Q: What does r²SCAN+U shifted to the HSE06 gap give for BaMoF$_{7}$ (P2$_{1}$/m)?
A: The calculated excess of the optical onset over the energy gap is 2.60 eV, the direct-transition absorption onset at α = 10 × 10⁴ cm⁻¹ is 5.72 eV, the direct-transition absorption coefficient α(589 nm) is 0.094 per μm and the ideal PCE at 0.5 μm absorber thickness (direct transitions only) is 2.6 %.

Q: What does r²SCAN shifted to the HSE06 gap give for HgZnS2 (Pna21)?
A: The calculated excess of the optical onset over the energy gap is 0.04 eV, the direct-transition absorption onset at α = 10 × 10⁴ cm⁻¹ is 3.05 eV, the direct-transition absorption coefficient α(589 nm) is 4.8 per μm and the ideal PCE at 0.5 μm absorber thickness (direct transitions only) is 27.0 %.